First-principles data

## hexagonal La2O3 (P-3m1, No. 164), nitrogen–aluminum defect pair (N_O–Al_La)
hybrid DFT (HSE06) results
remark: the host may rearrange around Al_La–N_O(+7); Al_La–N_O(+7) may not be converged; Al_La–N_O(+5) may not be converged
transition level above valence band (+7/+5): 0.55 eV
transition level below conduction band (+7/+5): 4.76 eV

## Ba2AlNbO6 (Fm-3m), Tm on Ba's site
r2SCAN with HSE06 band edges results
remark: further charges may be stable; 4f levels left out
transition level above valence band (+1/0): 3.81 eV
transition level below conduction band (+1/0): 0.68 eV

## Sr2GaSiP (P2_1/m, No. 11), carbon incorporated on the phosphorus sublattice
r2SCAN+rVV10 with HSE06 band edges results
transition level above valence band (0/-1): 0.28 eV
transition level below conduction band (0/-1): 0.16 eV

## cubic BaF2 (Fm-3m), O on F's site
r2SCAN with HSE06 band edges results
transition level above valence band (0/-1): 4.46 eV
transition level below conduction band (0/-1): 4.30 eV

## Al11O15N (P1), N on Al's site, site 1a at 0.52 0.24 0.86
r2SCAN with HSE06 band edges results
remark: further charges may be stable
transition level above valence band (-1/-2): 3.43 eV
transition level below conduction band (-1/-2): 2.52 eV
transition level above valence band (-2/-3): 4.49 eV
transition level below conduction band (-2/-3): 1.46 eV
transition level above valence band (-3/-4): 5.52 eV
transition level below conduction band (-3/-4): 0.43 eV

## La2MgZnTe5 (lanthanum magnesium zinc telluride) (Cmc2_1, No. 36), lithium incorporated on the zinc sublattice
hybrid DFT (HSE06) results
transition level above valence band (0/-1): 0.02 eV
transition level below conduction band (0/-1): 1.36 eV

## InAl3P4 (P-43m), Mg on Al's site
hybrid DFT (HSE06) results
remark: further charges may be stable
transition level above valence band (0/-1): 0.14 eV
transition level below conduction band (0/-1): 2.27 eV

## trirutile Bi2MgO6, magnesium vacancy
r2SCAN with HSE06 band edges results
remark: further charges may be stable
transition level above valence band (+2/+1): 0.94 eV
transition level below conduction band (+2/+1): 0.10 eV

## KCu2NbSe4 (potassium copper niobium selenide) (Ama2, No. 40), hydrogen in an interstitial position
r2SCAN+rVV10 with HSE06 band edges results
transition level above valence band (+1/-1): 1.18 eV
transition level below conduction band (+1/-1): 1.03 eV

## LiTlNd2Mo4O16 (C2/c, No. 15), zirconium incorporated on the neodymium sublattice
r2SCAN with HSE06 band edges results
remark: further charges may be stable; 4f levels left out
transition level above valence band (+1/0): 2.98 eV
transition level below conduction band (+1/0): 0.83 eV

## Bi3ScO6 (bismuth scandium oxide) (R-3, No. 148), fluorine incorporated on the oxygen sublattice, site (0.02, 0.17, 0.88), multiplicity 18, Wyckoff letter f
r2SCAN with HSE06 band edges results
remark: further charges may be stable
transition level above valence band (+1/-1): 2.76 eV
transition level below conduction band (+1/-1): 0.70 eV

## DyPSe3S (P-1), Mg on Dy's site
r2SCAN+rVV10 with HSE06 band edges results
remark: further charges may be stable; 4f levels left out
transition level above valence band (0/-1): 0.85 eV
transition level below conduction band (0/-1): 1.27 eV